Simulation summary

HSE06 gives monoclinic Bi$_5$Nb$_2$O$_{12}$ (space group C2/m, monoclinic) a calculated smallest direct gap of 1.75 eV.
HSE06 predicts that tetragonal Fe$_2$VAl (space group P4/mmm, tetragonal) has a calculated smallest direct gap of 1.21 eV.